First-principles data

N on C's site with added H near the interface of nitrided SiO2 on the polar faces of 4H-SiC, 1.4 Å into the 4H-SiC from interface 1, the Si face, (0001), of 4H-SiC against nitrided SiO2
functional: DFT-HSE06
remark: one site in one model; not checked against measurements
H binding energy, interstitial reference 4.9 Å into the 4H-SiC (positive = bound), n-type limit with E<sub>F</sub> at the 4H-SiC CBM: 0.84 eV